## K2N2Se in C2/c, monoclinic
r²SCAN+rVV10 shifted to the HSE06 gap results
onset of direct absorption at 1 per μm: 2.86 eV
computed onset above band gap: 0.09 eV
onset of direct absorption at 10 per μm: 2.90 eV
direct absorption at 589 nm: 0.00 per μm
efficiency of an ideal solar cell 0.5 μm thick by direct absorption: 6.0 %

## C22H28N6O8Zn in P-1, triclinic
r²SCAN+rVV10 shifted to the HSE06 gap results
onset of direct absorption at 1 per μm: 3.69 eV
computed onset above band gap: 0.00 eV
onset of direct absorption at 10 per μm: 3.70 eV
direct absorption at 589 nm: 0.00 per μm
efficiency of an ideal solar cell 0.5 μm thick by direct absorption: 0.6 %